Task: estimate the DFT-r2SCAN result for TaIr3Sn5 (P3m1).
Answer: net magnetic moment μ 0.0 μB/atom